crystal & symmetry & case & method & remark & result \\
\hline
ordered PbS0.4Se0.6 & No. 139 & - & vdW-DF2 & - & formation energy -0.7 eV per atom \\
MoZnAl2 & No. 119 & - & WC & doubtful: the average over energy may be far from the value at the Fermi level itself, and can even change the other way & density of states within about 0.2 eV of the Fermi level 0.140 states/eV per atom \\
H2HgNCl & No. 51 & uniaxially strained by +0.5% along [010] & SCAN+rVV10 & - & volume 15 Å³ per atom \\
AgTl4AlSe8 & No. 111 & - & DFT-PBEsol & - & volume 28 Å³ per atom \\